## Cd2Mg5Se7 [R3m]
DFT (r2SCAN) results
Debye temperature (elastic): 230.5 K

## YAgO [P4/nmm]
DFT (PBEsol) results
DOS near EF (about ±0.2 eV): 0.136 states/eV per atom
G_VRH: 30.57 GPa
modulus of elasticity (Hill average): 81.18 GPa
elastic modulus C11: 133.2 GPa
elastic modulus C12: 75.76 GPa
elastic modulus C13: 45.53 GPa

## CaPtBN [P4/nmm], on the lattice of CaNiBN
DFT (PBEsol) results
DOS near EF (about ±0.2 eV): 0.115 states/eV per atom

## RbKMgCl4 [I4mm]
DFT (r2SCAN) results
average volume per atom: 28.1 Å^3/atom

## Be3Zn2SeTe4 [R3m]
hybrid DFT (HSE06) results
electron band mass: 0.21 m₀

## ZrPbO4 [Cmmm]
DFT (PBEsol) results
electron band mass: 0.26 m₀

## tetragonal lead titanate, +1.5% biaxial strain in the (110) plane
r2SCANh results
theoretical band gap: 2.90 eV

## Ta2Ti3Ni [R-3m]
rSCAN results
remark: doubtful: it includes the strain energy of another functional's geometry
formation energy per atom: -0.09 eV per atom

## VSe2 (vanadium diselenide) [R3m], at 4 GPa
rVV10 results
lowest q = 0 optical phonon frequency ν_opt (minus sign if imaginary): 127.1 1/cm

## ZrHfN2 [Pmmn]
DFT-LDA results
theoretical band gap: 0.00 eV

## CsRbLiSb [P21/m]
SevenNet-0+D3(BJ) (machine-learned potential) results
remark: doubtful: it relaxed to a cell whose proportions differ from the given one's by over 8%
G_VRH: 6.03 GPa
modulus of elasticity (Hill average): 15.20 GPa
νH: 0.261
longitudinal wave velocity of the polycrystalline aggregate: 2.290 km s⁻¹
transverse elastic wave velocity in the polycrystal: 1.302 km s⁻¹
Debye temperature (elastic): 125.5 K

## Y2Ge2O7 (yttrium pyrogermanate) [C2/m]
hybrid DFT (HSE06) results
theoretical band gap: 5.90 eV